First-principles data

| compound | symmetry | case | theory | remark | result |
|---|---|---|---|---|---|
| CdHg$_{2}$Cs$_{2}$GeTe$_{6}$ | C2/c | - | r2SCAN+rVV10 | - | calculated density 5.74 g/cc; energy above the lowest-energy combination of other phases 16 meV per atom; cohesive energy E$_{c}$ 2.50 eV atom⁻¹ |
| SrTl$_{2}$Sb$_{4}$Si$_{4}$O$_{20}$ | Pc | - | r2SCAN+rVV10 | - | atomic volume 14.3 Å³/atom |
| Be$_{4}$Au$_{3}$Pd | R3 | - | DFT-r2SCAN | - | net magnetization 0.00 Bohr magnetons per atom |
| Y6Al2BC | Fm-3m | (110) surface | DFT-r2SCAN | - | surface energy γ 1.31 J m-2 |
| AlIn$_{4}$LiSe$_{3}$S$_{5}$ | R3m | bands: hse06, direction: fastest, kelvin: 300, field: 100, length: 50, height: 0.12 | ensemble Monte Carlo (on r2SCAN's valleys corrected by HSE06, with an input set by hand) | with an input chosen by hand | maximum electron drift velocity 1.06 10⁷ cm/s; field strength at which the electron drift velocity rises to 90% of its maximum 110 kV/cm; drop in electron drift velocity from its peak to its value at twice the peak field 20 %; electron drift velocity at 100 kV/cm 0.92 10⁷ cm/s; average carrier energy for electrons under a 100 kV/cm applied field 0.200 eV; average electron transit velocity for the first 50 nm traveled in a 100 kV/cm field 1.41 10⁷ cm/s |
| Ga$_{5}$Zn$_{5}$SbAs$_{4}$S$_{5}$ | Pmm2 | - | DFT-r2SCAN | - | atomic volume 21.7 Å³/atom |
| LiGeTe$_{2}$ | R-3m | - | r2SCAN+rVV10 | - | net magnetization 0.00 Bohr magnetons per atom |
| Ga$_{2}$Pt$_{2}$Lu | P-3m1 | - | DFT-r2SCAN | - | modulus of elasticity in shear 33 GPa; modulus of elasticity in tension 92 GPa |
| AlZnBiS$_{4}$ | P4/nnc | - | r2SCAN+rVV10 | - | net magnetization 0.00 Bohr magnetons per atom |
| Ba3Al2C3 | P-62m | - | vdW-DF3-opt2 | - | calculated density 5.04 g/cc; energy above the lowest-energy combination of other phases 439 meV per atom; total DOS at the Fermi energy 0.46 per eV per atom |
| Nb$_{3}$LaO$_{6}$ | P-62m | - | DFT-r2SCAN | - | atomic volume 13.6 Å³/atom |
| VScC$_{2}$ | R-3m | - | DFT-r2SCAN | - | calculated density 4.77 g/cc; energy above the lowest-energy combination of other phases 81 meV per atom; cohesive energy E$_{c}$ 6.55 eV atom⁻¹; total DOS at the Fermi energy 0.18 per eV per atom |